Computed values

LiC₂HO₂ (space group P1̄, triclinic) / DD-r2SCANH / calculated largest energy gap near the Fermi level 6.494 eV / calculated E_LUMO − E_HOMO 6.494 eV
(112̄0)-oriented ZrInSeS surface (space group R3m, rhombohedral), 5.4 Å slab / r2SCAN meta-GGA / surface energy per unit area 0.5 J m⁻²